lanthanum dititanate (C2/m) by MACE-MPA-0 (machine-learned potential) -> minimum optical phonon frequency ω_min at the Γ point (imaginary modes negative) 72.18 cm^-1
Hf6InN (hafnium indium nitride) (R-3), neutral interstitial He, 32-atom simulation cell, with respect to the elemental phases by r2SCAN -> defect formation enthalpy ΔHf 2.9 eV
ordered AlAs0.5Sb0.5 (Cm), substitutional Te on the Sb site (site 2 of 3), on 1 of 8 sublattice sites by r2SCAN -> lattice parameter along the a axis 7.812 Å, b 25.24 Å, c lattice constant 3.891 Å, ⟨dNN⟩ (dopant site, 6-fold coordination) 2.849 Å, per-atom volume change ΔV/V0 0.304 %
SrNiH6 (R-3m), (11-20) surface, 9.3 Å film by HSE06 -> electron affinity 3.2 eV
TiRuO3 (titanium ruthenium oxide) (P2_1/m), (0 0 1) surface, 13.4 Å thin film by HSE06 -> surface formation energy 0.7 J m-2
Co-Ag-Cu compound CoAgCu5 (R3m) by MACE-MPA-0 (machine-learned potential) -> elastic tensor component C44 37.66 GPa, Poisson's ratio (Hill) 0.339, polycrystalline longitudinal sound velocity 4.585 km s⁻¹, transverse elastic wave velocity in the polycrystal 2.264 km s⁻¹, elastic Debye temperature θD 323.1 K
Hf3Co2Ni4Si6 (C2/m), neutral Si-on-Co antisite, 45-atom cell by r2SCAN -> electronic density of states near the Fermi level (within about 0.4 eV) 0.385 states/eV per atom, spin polarization near the Fermi level -11.81 %, total magnetization of the cell 7.374 μB, largest local magnetic moment (spin contribution) 1.027 μB
Ba2WO5 (barium tungsten oxide) (Pnma), substitutional Co on the W site, on 1 of 4 sublattice sites by PBEsol -> total magnetization of the cell 3 μB, largest local magnetic moment (spin contribution) 1.502 μB